Computed values

Crystal; Symmetry; Case; Theory; Remark; Result
Mo3Ti2HfN6; P3m1, trigonal; -0.8% biaxial strain in the (0001) plane; PET-OMAD-S (machine-learned potential); -; volume per atom 9.9 Å³ per atom
TiSr2GeO6; Fm-3m, cubic; -; DFT-PBEsol; -; bulk modulus B 186 GPa
TiSi; Cmmm; -1% biaxial strain in the (010) plane; optB86b-vdW; -; "near-Fermi-level density of states (DOS, window half-width ≈ 0.2 eV) 0.590 states/eV per atom; Fermi velocity averaged over the Fermi surface 4.195 10⁵ m/s; energy relative to the unstrained structure 1.808 meV atom⁻¹; average in-plane normal stress (+ tensile, − compressive) -1.875 GPa"
potassium nonachlorodimolybdate(III) (K3Mo2Cl9); P6_3/mmc, hexagonal; +1.2% biaxial strain in the (0001) plane; DFT-PBE; -; magnetic moment per atom 0.29 μ_B/atom
ordered Na0.5Li0.5Ta0.5Nb0.5O3; C2, monoclinic; +2% biaxial strain in the (100) plane; DFT-PBE; -; "lattice parameter a 5.136 angstrom; b lattice parameter 9.938 angstrom; c-axis lattice parameter 5.481 angstrom; volumetric mass density 4.813 g/cm3; mean nearest-neighbour (NN) spacing 2.008 angstrom; min. Na–1NN distance 2.367 angstrom"
CoCuMo2; P3m1, trigonal; -; DFT-PBEsol; doubtful: the average over energy may be far from the value at the Fermi level itself, and can even change the other way; near-Fermi-level density of states (DOS, window half-width ≈ 0.2 eV) 0.888 states/eV per atom
ordered Hf0.5Zr0.5N; P4/mmm, tetragonal; -; DFT-PBE; -; "c13 108.8 GPa; c33 540.0 GPa; c44 117.0 GPa; polycrystalline Poisson's ratio ν (Hill average) 0.250; v_L (polycrystal) 6.605 km s⁻¹; S-wave velocity of the polycrystalline material 3.811 km s⁻¹"
zirconium(IV) sulfide (ZrS2); -; 2D sheet, +1% uniaxial strain along a shortest lattice vector; GFN1-xTB (tight binding); -; computed band gap 1.06 eV